DFT results

(110) antimony oxysulfide surface in Cmc21, 11.1 Å film by HSE06 → ionization potential 6.1 eV